Simulation summary

Sn4Pd2Ir [R-3m] / PET-OMat-S (machine-learned potential) (remark: without LO-TO splitting) / top zone-centre optical mode 168 cm-1
Y4C2Te [R-3m] / PET-MAD-S 1.6 (machine-learned potential) (remark: without LO-TO splitting) / top zone-centre optical mode 436 cm-1
Cd3Hg2S5 [Imm2] / PET-OMat-S (machine-learned potential) (remark: without LO-TO splitting) / top zone-centre optical mode 271 cm-1
Au2PtMg3 [P4/mmm] / PET-MAD-S 1.6 (machine-learned potential) (remark: without LO-TO splitting) / top zone-centre optical mode 293 cm-1
ordered W0.625Mo0.375 [R32] / EAM (force field) (remark: without LO-TO splitting) / top zone-centre optical mode 316 cm-1
Al4PdSi [I41/amd] / PET-MAD-S 1.6 (machine-learned potential) (remark: without LO-TO splitting) / top zone-centre optical mode 372 cm-1
Au3PdHf2 [P4mm] / MACE-MPA-0 (machine-learned potential) (remark: without LO-TO splitting) / top zone-centre optical mode 170 cm-1
Ru3Ta2La [P4/mmm] / PBEsol (remark: without LO-TO splitting) / top zone-centre optical mode 221 cm-1
MnCr2V [I4/mmm] / PET-OMat-S (machine-learned potential) (remark: without LO-TO splitting) / top zone-centre optical mode 343 cm-1
Cu3Co4 [R-3m] / PBEsol (remark: without LO-TO splitting) / top zone-centre optical mode 312 cm-1
Sc6Sb5Se [C2/m] / PET-OMAD-S (machine-learned potential) (remark: without LO-TO splitting) / top zone-centre optical mode 245 cm-1
In3Rh2La3 [P-62m] / PET-OMat-S (machine-learned potential) (remark: without LO-TO splitting) / top zone-centre optical mode 131 cm-1
Sc4GeO8 [C2/m] / rigid-ion Morse (force field) (remark: without LO-TO splitting) / top zone-centre optical mode 888 cm-1
Al3CoTa2 [P63/mmc] / EAM (force field) (remark: doubtful: it relaxed to a cell whose proportions differ from the given one's by over 8%; without LO-TO splitting) / top zone-centre optical mode 449 cm-1
GaIr2YCa [Imm2] / PBEsol (remark: without LO-TO splitting) / top zone-centre optical mode 233 cm-1
CoFe6 [R-3m] / MEAM (force field) (remark: without LO-TO splitting) / top zone-centre optical mode 289 cm-1
Ni8Hf [I4/mmm] / PBEsol (remark: without LO-TO splitting) / top zone-centre optical mode 280 cm-1
Sn4Ag2Au [C2/m] / SevenNet-0 (machine-learned potential) (remark: doubtful: it relaxed to a cell whose proportions differ from the given one's by over 8%; without LO-TO splitting) / top zone-centre optical mode 128 cm-1
Ag5Pd2La4 [P2/m] / MACE-MPA-0 (machine-learned potential) (remark: without LO-TO splitting) / top zone-centre optical mode 141 cm-1
NiPdPtCo [I-4m2] / PBEsol (remark: without LO-TO splitting) / top zone-centre optical mode 244 cm-1
Sn4Ir4Ca3 [I-43m] / SevenNet-l3i5 (machine-learned potential) (remark: without LO-TO splitting) / top zone-centre optical mode 243 cm-1
WVTaSi6 [Fmm2] / PBEsol (remark: without LO-TO splitting) / top zone-centre optical mode 417 cm-1
Mg4NbRh5 [P4/mmm] / PBEsol (remark: without LO-TO splitting) / top zone-centre optical mode 343 cm-1
Ni2CoTe2 [Ibam] / PBEsol (remark: without LO-TO splitting) / top zone-centre optical mode 324 cm-1
AgAu4Pd4 [I4/mmm] / EAM (force field) (remark: without LO-TO splitting) / top zone-centre optical mode 164 cm-1
Sc2CF2 [R-3m] / SevenNet-l3i5+D3(BJ) (machine-learned potential) (remark: without LO-TO splitting) / top zone-centre optical mode 514 cm-1
Al2Ni3 [Fdd2] / PBEsol (remark: without LO-TO splitting) / top zone-centre optical mode 380 cm-1
MnZr5Sb2 [I4/mcm] / PBEsol (remark: without LO-TO splitting) / top zone-centre optical mode 252 cm-1
ZnCaPH [R-3m] / PBEsol (remark: without LO-TO splitting) / top zone-centre optical mode 1295 cm-1
Ni5Pd4Fe4 [I4/m] / PBEsol (remark: without LO-TO splitting) / top zone-centre optical mode 272 cm-1
Pd2RhV2 [I4/mmm] / PBEsol (remark: without LO-TO splitting) / top zone-centre optical mode 295 cm-1
Sn2Pb2SeTe3 [R-3m] / r2SCAN (remark: without LO-TO splitting) / top zone-centre optical mode 134 cm-1